monoclinic La$_{2}$RuAg (space group P2$_{1}$/m, No. 11) was studied in PET-OMat-S (machine-learned potential), where its Debye temperature Θ$_{D}$ from the average sound velocity equals 150.2 K.
Within MACE-MPA-0 (machine-learned potential), orthorhombic Sr$_{3}$ZnCuO$_{5}$ (space group Imm2, No. 44) is found to have a Debye temperature Θ$_{D}$ from the average sound velocity of 429.0 K.
ZrHfZn (space group I4mm) was studied in HSE06, where its Debye temperature Θ$_{D}$ from the average sound velocity equals 318.3 K.
orthorhombic Mg$_{3}$HgS$_{2}$Se$_{2}$ (space group Pmm2, No. 25) was studied in PET-OMAD-S (machine-learned potential), where its Debye temperature Θ$_{D}$ from the average sound velocity equals 214.5 K.
Within PBEsol, tetragonal MgTl$_{2}$SiSe$_{4}$ (space group I-42m, No. 121) is found to have a Debye temperature Θ$_{D}$ from the average sound velocity of 163.3 K.
monoclinic NiAs$_{2}$ (space group C2/c, No. 15) was studied in PBEsol, where its Debye temperature Θ$_{D}$ from the average sound velocity equals 350.7 K.
Within PBEsol, hexagonal RbZnSb (space group P6$_{3}$/mmc, No. 194) is found to have a Debye temperature Θ$_{D}$ from the average sound velocity of 208.6 K.
Within PBEsol, orthorhombic MgZr$_{3}$Pt$_{2}$CuAl$_{2}$ (space group Amm2, No. 38) is found to have a Debye temperature Θ$_{D}$ from the average sound velocity of 352.4 K.
Within PBEsol, tetragonal Sr$_{4}$ZnS$_{5}$ (space group I4/mmm, No. 139) is found to have a Debye temperature Θ$_{D}$ from the average sound velocity of 329.4 K.
SnGe2C (space group R3m) was studied in LDA, where its Debye temperature Θ$_{D}$ from the average sound velocity equals 411.7 K.
BeInAlSe4 (space group I-4) was studied in PBEsol, where its Debye temperature Θ$_{D}$ from the average sound velocity equals 271.1 K.
Ca2NiPtIn4 (space group Amm2) was studied in HSE06, where its Debye temperature Θ$_{D}$ from the average sound velocity equals 255.2 K.
Within HSE06, hexagonal ZrPdSi (space group P-6m2, No. 187) is found to have a Debye temperature Θ$_{D}$ from the average sound velocity of 409.1 K.
Within PET-OMAD-S (machine-learned potential), cubic HfSi (space group Fm-3m, No. 225) is found to have a Debye temperature Θ$_{D}$ from the average sound velocity of 287.9 K.
Within PBEsol, trigonal Ca$_{2}$MgSe$_{3}$ (space group P-3m1, No. 164) is found to have a Debye temperature Θ$_{D}$ from the average sound velocity of 340.4 K.
ScInN2 (space group P-4m2) was studied in PBEsol, where its Debye temperature Θ$_{D}$ from the average sound velocity equals 394.5 K.